Computed values

Crystal  Symmetry  observed  Functional  Result
Hf2LaNaO6  R3  -  r²SCAN+rVV10  density 7.75 g/cm³; energy above competing phases 34 meV/atom; cohesive energy 7.14 eV/atom
AlNaCs2F6  Fm-3m  -  r²SCAN+rVV10  density 4.60 g/cm³; energy above competing phases 12 meV/atom; cohesive energy 4.66 eV/atom
CoNbAs  Pnma  -  PBE  density 8.91 g/cm³; energy above competing phases -63 meV/atom; cohesive energy 5.52 eV/atom; states at Fermi level 0.82 per eV per atom
ReLiO4  P6_3mc  ReLiO4 (P-1): density 4.81 g/cm³  r²SCAN+U  density 2.84 g/cm³; energy above competing phases 20 meV/atom
Ni3Sb2S2  R-3c  -  r2SCAN  density 6.66 g/cm³; energy above competing phases 71 meV/atom; cohesive energy 3.85 eV/atom; states at Fermi level 0.37 per eV per atom
Sn3Ge5O12  R3  -  r2SCAN  density 5.03 g/cm³; energy above competing phases 21 meV/atom; cohesive energy 4.80 eV/atom
Cu4NaSe3  R-3m  -  r2SCAN  density 5.88 g/cm³; energy above competing phases 24 meV/atom; cohesive energy 3.42 eV/atom; states at Fermi level 0.48 per eV per atom
Ti6OsAs  Pm-3  -  PBE  density 7.21 g/cm³; energy above competing phases 95 meV/atom; cohesive energy 5.80 eV/atom; states at Fermi level 1.42 per eV per atom
FeNi2O4  Fd-3m  -  r2SCAN  density 5.73 g/cm³; energy above competing phases -11 meV/atom; cohesive energy 4.98 eV/atom; states at Fermi level 0.37 per eV per atom
NiMgLi2H4  I-4  -  r2SCAN  density 2.36 g/cm³; energy above competing phases 58 meV/atom; cohesive energy 2.66 eV/atom
ZnPt(CN)2  Cmcm  -  r2SCAN  density 5.42 g/cm³; cohesive energy 5.24 eV/atom
CoTiAs  Pnma  -  r2SCAN  density 7.57 g/cm³; cohesive energy 4.86 eV/atom; states at Fermi level 0.189 per eV per atom
Nb3SnS6  P-31m  Nb3SnS6 (hexagonal, Sn-intercalated NbS2): density 4.707 g/cm³ (calculated from X-ray cell)  r2SCAN  density 4.87 g/cm³; energy above competing phases 83 meV/atom; cohesive energy 5.13 eV/atom; states at Fermi level 0.26 per eV per atom
AsF3  R3m  -  r²SCAN+D4  density 3.31 g/cm³
Tl3InAs2  Ibam  -  r²SCAN+rVV10  density 8.40 g/cm³; cohesive energy 2.67 eV/atom; states at Fermi level 0.22 per eV per atom
Mo3Al2Li5O10  Cmc2_1  -  r²SCAN+U  density 4.82 g/cm³; energy above competing phases 52 meV/atom
Na3SbSe4  P-43m  -  r²SCAN+rVV10  density 3.26 g/cm³; energy above competing phases 113 meV/atom; cohesive energy 2.89 eV/atom
ZnNi2F6  P-31m  -  r²SCAN+rVV10  density 5.05 g/cm³; energy above competing phases 25 meV/atom; cohesive energy 4.23 eV/atom
BaVO3  P63/mmc  -  r2SCAN  density 5.74 g/cm³; energy above competing phases 114 meV/atom; cohesive energy 5.96 eV/atom
NbU2  P6/mmm  -  r2SCAN  density 16.55 g/cm³; energy above competing phases 15 meV/atom; cohesive energy 5.77 eV/atom; states at Fermi level 1.35 per eV per atom
Cl2·2H2O  Cm  -  r²SCAN+D4  density 1.48 g/cm³; energy above competing phases 23 meV/atom
SbAsTe  Pc  -  r²SCAN+D4  density 5.92 g/cm³; energy above competing phases 109 meV/atom; states at Fermi level 0.10 per eV per atom
SnPtLi2  F-43m  -  r2SCAN  density 8.68 g/cm³; cohesive energy 3.71 eV/atom; states at Fermi level 0.32 per eV per atom
Cu3Mg4HfO12  Im-3  -  r2SCAN  density 5.52 g/cm³; energy above competing phases 296 meV/atom; cohesive energy 4.65 eV/atom